DFT results

When MoSeTe on PtSeTe is calculated with r2SCAN+rVV10 with HSE06 band edges (remark: this method failed a lab check: barrier for holes), the valence band offset of PtSeTe with respect to MoSeTe is 0.251 eV.

We ran r2SCAN+rVV10 with HSE06 band edges on Ca(OH)2 on ZrSSe (remark: this method failed a lab check: barrier for holes) and found that its valence band offset of ZrSSe with respect to Ca(OH)2 is -0.145 eV.

When a bilayer with WSi2N4 on top of molybdenum ditelluride is calculated with r2SCAN+rVV10 with HSE06 band edges (remark: this method failed a lab check: barrier for holes), the valence band offset of MoTe2 with respect to WSi2N4 is 0.657 eV.

We ran r2SCAN+rVV10 with HSE06 band edges on a bilayer with antimony telluride on top of gallium(II) sulfide (remark: this method failed a lab check: barrier for holes) and found that its valence band offset of GaS with respect to Sb2Te3 is -1.63 eV.

We ran r2SCAN+rVV10 with HSE06 band edges on a bilayer with ZrSeS on top of HfSeS (remark: this method failed a lab check: barrier for holes) and found that its valence band offset of HfSeS with respect to ZrSeS is 0.102 eV.

When a bilayer with tungsten sulfoselenide on top of tungsten disulfide is calculated with r2SCAN+rVV10 with HSE06 band edges (remark: this method failed a lab check: barrier for holes), the valence band offset of WS2 with respect to WSeS is 0.0522 eV.

When a bilayer with bismuth oxybromide on top of platinum ditelluride is calculated with r2SCAN+rVV10 with HSE06 band edges (remark: unreliable, as it has next to no gap; this method failed a lab check: barrier for holes), the valence band offset of PtTe2 with respect to BiOBr is 3.36 eV.

We ran r2SCAN+rVV10 with HSE06 band edges on a bilayer with tin disulfide on top of germanium monohydride (remark: unreliable, as it has next to no gap; this method failed a lab check: barrier for holes) and found that its valence band offset of GeH with respect to SnS2 is 2.28 eV.